Simulation summary

When H2PO4⁻-promoted Si–O bond hydrolysis of the SiO2 cluster model SiF3-OSi(OH)3 in water (microsolvated by 3 extra waters, 1 mol/L etchant, associative route, not the most favorable path found) is calculated with ωB97M-V/C-PCM//B3LYP-D4 (remark: this method missed its lab check; the vibrations don't confirm a saddle), the Gibbs free energy of activation ΔG‡ at 25 °C for the greatest climb from the reactants or any previously reached minimum is 53.7 kJ/mol.

When an N atom (in C5H9N2, which has no bond to the surface; bonded to 3 C; one of 2 alike) of reacted 1,3-dimethylimidazol-2-ylidene (turned into C5H9N2 (with H from the slab, with no bond to the surface)) on Ru(0001) slab with H adatoms in threefold fcc sites at full monolayer coverage (coverage 0.99 × 10¹⁴ cm⁻²) is calculated with r²SCAN ΔSCF on r²SCAN+rVV10 geometries (remark: not checked against measurements; other products may be lower; a charge-transfer final state, so the main line may lie higher), the core-level N 1s binding-energy shift (relative to N bonded to 3 C in gaseous IMe, after adding the adsorbate-free surface's work function) is 1.10 eV and the final-state (screening) part of the N 1s shift (relative to N bonded to 3 C in gaseous IMe, after adding the adsorbate-free surface's work function) is -2.74 eV.

We ran r²SCAN+rVV10 on Ba-doped monoclinic ZrO2 (P21/c) with Ba on 3.12% of cation sites and charge-compensating vacancies on 1.56% of O sites (in-plane lattice fixed to the polar phase's (001) plane at -2% biaxial strain, most stable orientation of this phase, one Zr31BaO63 special quasirandom structure) and found that its mean Ba charge state from Bader partitioning, positive for electron loss is 1.53 e, its mean Zr charge state from Bader partitioning, positive for electron loss is 2.67 e and its mean O charge state from Bader partitioning, positive for electron loss is -1.34 e.

We ran rev-vdW-DF2//r²SCAN+rVV10 on HfCl4 adsorbed on a full inhibitor layer of acetylacetone (enol) (bound by Hacac → C5H7O2* + ½ H2; 3.4 per nm²), less one molecule per cell, on clean TiN(100) surface (lateral cell area: 1.78 nm²) (remark: not checked against measurements; it binds more strongly between the inhibitors) and found that its E_ads of the molecule (negative = bound) is -0.32 eV.